[HSE06 on r²SCAN geometries] InGaZnO4 (amorphous, low density, 5.24 g/cm³), In atom (neighbours O at 2.07, 2.11, 2.15, 2.16 and 2.21 Å; nearest metal Ga at 2.98 Å; 7.3 Å from the defect) at an O vacancy holding two H (charge +1; as one H on metal and a hydroxyl; the missing O was bonded to 1 In, 1 Ga and 1 Zn; nearest metals Ga at 1.7 Å, Zn at 2.0 Å, Zn at 2.9 Å, In at 3.0 Å and In at 3.6 Å) (remark: a learned potential made the glass): s-orbital spin population in the atom's PAW sphere = 0.003 electrons, np↑ − np↓ within the atomic PAW sphere = 0.000 electrons, d spin density integrated over the atom's PAW sphere = 0.000 electrons